{"compound": "Ba2Cd(HPO4)2(H2PO4)2", "space_group": "P21/c", "method": "DFT-r2SCAN", "3p orbital population per P atom (occupied states)": 1.1, "centroid of the occupied P 3p PDOS (E_VBM = 0) [eV]": -5.03, "2p orbital population per O atom (occupied states)": 5.1, "centroid of the occupied O 2p PDOS (E_VBM = 0) [eV]": -2.79}